DFT results

silanol-terminated SiO₂ (α-cristobalite, (101) face) with 4.9 single ≡Si–OH sites per nm², C atom (in C4H10GaO3; bonded to 3 H and C; one of 2 alike) of the adsorbed product of the step O-GaEt2* + O3 → O-GaEt(OOOEt)* (earlier: GaEt3 binds at O-H and loses Et as C2H6), adsorbate coverage of 0.61 per nm² | PBEsol ΔSCF on r2SCAN+rVV10 geometries (remark: not checked against measurements; the product may have lower forms) | ΔBE(C 1s) vs. C bonded to 3 H and C in GaEt3(g) -0.32 eV